Computed values

When Tl2AgCuCl5 (Cmc21) is calculated with r²SCAN+U+rVV10, the computed Eg (with SOC) is 0.00 eV.

We ran r²SCAN on TaFeCoIn (F-43m) and found that its computed Eg (with SOC) is 0.00 eV.

We ran HSE06 on NiPdTe (Pnma) and found that its computed Eg (with SOC) is 0.00 eV.

We ran r²SCAN on AuMn2Rh (Pmmm) and found that its computed Eg (with SOC) is 0.00 eV.

We ran r²SCAN on Ag3AuLa4 (Pmm2) and found that its computed Eg (with SOC) is 0.00 eV.

We ran r²SCAN on HfCo4Ni (F-43m) and found that its computed Eg (with SOC) is 0.00 eV.

When Pd8Sb2Se (C2/m) is calculated with HSE06, the computed Eg (with SOC) is 0.00 eV.

When IrNiP (F-43m) is calculated with HSE06, the computed Eg (with SOC) is 0.00 eV.

We ran HSE06 on Ba4O12Ti3Zr (I4mm) and found that its computed Eg (with SOC) is 3.54 eV.

We ran r²SCAN on C3GeHf4 (P63/mmc) and found that its computed Eg (with SOC) is 0.00 eV.

We ran r²SCAN on BaTaS3 (Pnma) and found that its computed Eg (with SOC) is 0.00 eV.

When Hg2InZr (P4/mmm) is calculated with r²SCAN, the computed Eg (with SOC) is 0.00 eV.

When Ag2SbAsTe4 (P2/m) is calculated with HSE06, the computed Eg (with SOC) is 0.00 eV.

When ScZrAu (Pnma) is calculated with r²SCAN, the computed Eg (with SOC) is 0.00 eV.

We ran HSE06 on BiCdNa (P63mc) and found that its computed Eg (with SOC) is 0.00 eV.

When Ag5SbTe6 (C2/m) is calculated with HSE06, the computed Eg (with SOC) is 0.00 eV.